Calculated properties

non-crystalline In–Ga–Zn oxide with [In]:[Ga]:[Zn] = 2:1:3, Zn atom (bonded to 5 O; 3.49 Å from the defect) at interstitial H (charge -1; as H on metal; nearest metals Ga at 1.6 Å, Ga at 2.0 Å, Zn at 2.6 Å, Zn at 3.1 Å and In at 3.3 Å) / LAK on r2SCAN geometries (remark: such values missed their lab check; a learned potential made the glass; usually not the lowest form at this charge; the sign means little, as η is near 1) / quadrupole coupling C_Q of ⁶⁷Zn: -15.1 MHz
amorphous Ga-Zn mixed oxide with a molar Ga-to-Zn ratio of 1:1, Zn atom (bonded to 4 O; 2.11 Å from the defect) at an O vacancy holding one H (charge -1; as H on metal; the missing O was bonded to 2 Ga and 2 Zn; nearest metals Ga at 1.3 Å, Zn at 1.8 Å, Zn at 2.1 Å, Zn at 3.2 Å and Zn at 3.4 Å) / r2SCAN meta-GGA (remark: such values missed their lab check; a learned potential made the glass; metals trap two of the electrons, and in HSE06 such forms are almost never as stable as charge +1) / quadrupole coupling C_Q of ⁶⁷Zn: -16.6 MHz / field-gradient asymmetry η: 0.57
amorphous In-Ga-Zn oxide (In:Ga:Zn = 2:1:2), Zn atom (bonded to 3 O; 2.88 Å from the defect) at an O vacancy (charge 0; the missing O was bonded to 1 In, 1 Ga and 1 Zn; nearest metals Zn at 1.7 Å, In at 1.8 Å, Ga at 2.4 Å, Zn at 2.9 Å and In at 3.2 Å) / r2SCAN meta-GGA (remark: such values missed their lab check; a learned potential made the glass) / quadrupole coupling C_Q of ⁶⁷Zn: 49.4 MHz / field-gradient asymmetry η: 0.12
amorphous InGaZnO4 (cooled at 270 K/ps), Zn atom (neighbours O at 1.92, 1.98 and 2.00 Å; H at 1.70 Å; nearest metal Zn at 2.82 Å; 1.7 Å from the defect) at interstitial H (charge -1; as H on metal; nearest metals Zn at 1.7 Å, In at 1.8 Å, Ga at 2.5 Å, Zn at 3.3 Å and Zn at 3.3 Å) / r2SCAN meta-GGA (remark: such values missed their lab check; a learned potential made the glass; usually not the lowest form at this charge) / quadrupole coupling C_Q of ⁶⁷Zn: 23.2 MHz / field-gradient asymmetry η: 0.70
non-crystalline In–Ga–Zn oxide with [In]:[Ga]:[Zn] = 5:1:6, Zn atom (bonded to 4 O; 3.85 Å from the defect) at an O vacancy holding one H (charge +1; as H on metal; the missing O was bonded to 1 In, 1 Ga and 1 Zn; nearest metals Ga at 1.8 Å, In at 2.0 Å, Zn at 2.8 Å, In at 3.4 Å and Zn at 3.7 Å) / HSE06 on r2SCAN geometries (remark: such values missed their lab check; a learned potential made the glass; the sign means little, as η is near 1) / quadrupole coupling C_Q of ⁶⁷Zn: 14.6 MHz
amorphous In-Zn mixed oxide with a molar In-to-Zn ratio of 1:3, Zn atom (bonded to 4 O at 1.95 to 2.03 Å), non-defective cell, melt-quench realization 4 / HSE06 on r2SCAN geometries (remark: such values missed their lab check; a learned potential made the glass) / quadrupole coupling C_Q of ⁶⁷Zn: 24.5 MHz
non-crystalline In–Ga–Zn oxide with [In]:[Ga]:[Zn] = 1:1:2, Zn atom (bonded to 4 O; 3.40 Å from the defect) at interstitial H (charge +1; as a hydroxyl; nearest metals Zn at 2.5 Å, Zn at 2.6 Å, In at 2.8 Å, Zn at 2.8 Å and Zn at 2.9 Å) / HSE06 on r2SCAN geometries (remark: such values missed their lab check; a learned potential made the glass) / quadrupole coupling C_Q of ⁶⁷Zn: -17.4 MHz
amorphous In-Zn oxide (In:Zn = 1:2), Zn atom (bonded to 4 O at 1.90 to 1.99 Å), defect-free, quenched sample 1 / r2SCAN with semicore states (remark: such values missed their lab check; a learned potential made the glass) / quadrupole coupling C_Q of ⁶⁷Zn: -19.2 MHz